Calculations on the band of the bend of NH bonded to Hf and Si (one mode per cell) at the reacting site before the step N-Hf(NH2)(NEtMe)2* + NH3 → N-Hf(NH2)2(NEtMe)* + HNEtMe (earlier: Hf(NEtMe)4 binds at N-H and loses NEtMe as HNEtMe, then NH3 replaces the grafted group's NEtMe with NH2, releasing HNEtMe) on (0001) surface of β-Si₃N₄ bearing 6.0 NH₂ and 6.0 NH per square nanometer (1.5 nm² surface cell) with GGA-PBEsol (remark: not checked against measurements; rough, from few k-points) yield an infrared intensity per cell, sum of the two in-plane polarizations of 150 km/mol.

With PW6B95-D3(BJ)//ωB97X-D3(BJ), we obtain for an intermediate of the gas-phase ligand exchange ScCp2Cl + AlH3 → ScHCpCl + AlH2Cp (singlet state, old and new bonds both present) (remark: not checked against measurements) a H(298 K) − ΣH(free reactants, 298 K) of -84.6 kJ mol⁻¹.

With optB88-vdW//rev-vdW-DF2, we obtain for the Rh(CH₂CHCH₂)(CO) adsorbate on the RhAl(110) slab with mixed Al–Rh termination and a pre-existing adlayer of 4.0 Al(CH₃) units per nm² (supercell area of 1.01 nm²) (remark: the same calculation in rev-vdW-DF2 missed its lab check on clean surfaces) an energy of formation from Rh(s), CH₄(g), H₂O(g) and H₂(g) of 3.27 eV and a ΔΔE_ads vs. clean surface (positive = weaker binding) of -0.05 eV.

Calculations on an In atom (bonded to 5 O; to 6 O without the defect; 2.24 Å from the defect) at an O vacancy with one H 2.9 Å away (charge -1; as H on metal; the missing O was bonded to 2 In, 1 Ga and 1 Zn; the metals nearest to the vacant site are Ga at 1.4 Å, In at 2.0 Å, In at 2.2 Å, Zn at 2.4 Å and Ga at 3.2 Å) in amorphous In-Ga-Zn-O (In:Ga:Zn = 3:1:1) with r²SCAN (remark: not checked against measurements; a learned potential made the glass; the structure isn't a minimum in HSE06; it may ionize in a larger cell; metals trap two of the electrons, and in HSE06 such forms are almost never as stable as charge +1; without the cell's charged background, about 0.2 eV higher per unit of positive charge; with the core hole its sign may differ) yield an In 1s BE shift (initial state only) vs. mean In BE of the defect-free film of 0.39 eV and an In 1s binding energy shift without final-state effects, relative to the same atom in the absence of the defect of 0.05 eV.

Calculations on an O atom (bonded to 1 Si at 1.63 Å, 1 Hf at 2.08 Å and 1 Zr at 2.34 Å; 3.2 Å from the defect's centre; at the interface) at an O vacancy with added F (charge 0; spin moment 1 μB; 0.7 Å into the orthorhombic Hf0.5Zr0.5O2 from the interface) in a stack of amorphous SiO₂ with an orthorhombic Hf₀.₅Zr₀.₅O₂(100) overlayer with PBEsol ΔSCF on HSE06 geometries (remark: atoms' shifts narrowly missed their lab check; one small model of the interface; the alloy is an ordered stand-in; the mean of any spin-split line) yield an oxygen 1s binding-energy shift relative to the mean line inside defect-free orthorhombic Hf₀.₅Zr₀.₅O₂ of 0.47 eV.

Calculations on the point defect Cr_Zr in baddeleyite (zirconium dioxide) (charge -1, spin 3/2, about C1 symmetry, nucleus: Zr with 7 O at 2.05 to 2.27 Å, 3.12 Å from the atom with the most spin) with r²SCAN on HSE06 geometries (remark: not checked against measurements) yield a ⁹¹Zr nuclear quadrupole coupling constant (NQCC) of -22.9 MHz.

Calculations on a free-standing 0.42 nm diameter [111] nanowire of Mo3Al (Pm-3n) (8 atoms per repeat, as Al2Mo6, 300 K, current along the wire) with r²SCAN (remark: not checked against measurements; partly reconstructed from the ideal cut; magnetic here, unlike the bulk, perhaps spuriously; another spin state competes) yield a ballistic electrical conductance for a chemical potential shift of -0.2 eV of 0.986 G₀ and a ballistic electrical conductance for a chemical potential shift of -0.1 eV of 0.632 G₀.

With rev-vdW-DF2//r²SCAN+rVV10, we obtain for SiH(NMe2)3 adsorbed on a free monolayer of WS2 (molecular adsorbate, areal density 0.72 nm⁻²) (remark: not checked against measurements) a binding energy to the surface (negative if bound) of -0.58 eV.

With DD-r²SCAN, we obtain for the point defect Ge_Zn in cubic zinc telluride (net magnetization 0 μB (q = +2), 1 μB (q = +1)) (remark: such values missed their lab check) an emission FWHM at 0 K for electron capture in charge state +2 of 0.18 eV and a 0 K emission peak width (FWHM) for capture of a VBM hole by the +1 charge state of 0.16 eV.

With RPBE on rescaled r²SCAN geometries, we obtain for Cu on one Al site paired with S displaced from the center of a second, vacant Al site in aluminum (Fm3̄m) (108-site supercell, pair separation 4.10 Å, lattice-site separation 4.88 Å, 2 common host neighbors, S coordinated by 3 Al) (remark: the same calculation in r2SCAN missed its lab check on indium's pairs in Cu and Ag; may include binding to the vacancy beside S; may not be converged with the k-mesh) a binding energy (positive for attraction) of 0.011 eV.

Calculations on Ni_i in amorphous Al₃O₃N (charge state q = 0, lowest-energy site per supercell, averaged over supercells) with r²SCAN (remark: a learned potential made the glass) yield a net Bader charge of Ni of -0.12 e and a total magnetisation of 0.0 Bohr magnetons.

With HSE, we obtain for a nearest-neighbor La_Zr–La_Zr pair in HZO (Pc) (polar orthorhombic phase, Hf and Zr in alternate (001) planes, charge -1, spin 1/2, about C1 symmetry, nucleus: Hf with 7 O at 1.98 to 2.30 Å, 3.97 Å from the atom with the most spin) (remark: this charge is never the stable one) a Voronoi atomic spin population ρ of 0.007 electrons, a PAW-sphere p spin population of the atom of 0.002 electrons and a Nd↑ − Nd↓ in the atom's PAW sphere of 0.003 electrons.

Calculations on a C atom (bonded to 3 H and C; C-C 1.52 Å) of intact adsorbed SiH3(NiPr2) on clean AlN(101̄0) slab (areal coverage of 1.08 per square nanometer) with HSE06 ΔSCF on r²SCAN+rVV10 geometries (remark: its lab check passed, but had no case like this; at best metastable, as a reacted form is lower) yield a C 1s BE (vs. E_vac of the adsorbate-free surface, one-point calibration to experiment) of 290.10 eV.

With HSE, we obtain for a nearest-neighbor C_O–Kᵢ pair in α-quartz silicon dioxide (charge 0, spin 1/2, about C1 symmetry, nucleus: Si with 3 O at 1.61 to 1.62 Å and 1 C at 1.82 Å, 1.82 Å from the atom with the most spin) a Voronoi atomic spin population ρ of 0.013 electrons, a l = 0 projected spin population in the atom's PAW sphere of -0.005 electrons, a PAW-sphere p spin population of the atom of -0.005 electrons and a Nd↑ − Nd↓ in the atom's PAW sphere of 0.007 electrons.

Calculations on CH₃CH(CH₃)OH* dissociation into CH₃C(CH₃)OH* + H* on the Ir(111) surface at an acac coverage of 3.1 nm⁻² (1.61 nm² cell, acac: acetylacetonate) with RPBE//rev-vdW-DF2 (remark: the layer has a lower arrangement that the search missed; the layer rearranges into a higher form than its reference, and a lower one may exist; the search may have missed a lower arrangement of the layer; a lower path, on which other bonds change too, may exist; the barrier may be too low, as DFT didn't follow the whole path) yield a transition-state energy relative to the gas-phase reactant of 3.23 eV.

With r²SCAN on HSE06 geometries, we obtain for a nearest-neighbor Ga_Al–Zn_Al pair in alpha-aluminum oxide (R3̄c) (charge +1, spin 1, about C1 symmetry, nucleus: O with 2 Al at 1.85 to 1.94 Å, 1 Zn at 1.92 Å and 1 Ga at 2.08 Å, 2.86 Å from the atom with the most spin) (remark: HSE06, which gave the structure, may spread the hole too far; in a test radical the isotropic part was over 25% off the all-electron value) an a_iso(¹⁷O) of -14.5 MHz and a uniaxial hyperfine constant b of the oxygen-17 nucleus (A∥ = a + 2b) of -15.4 MHz.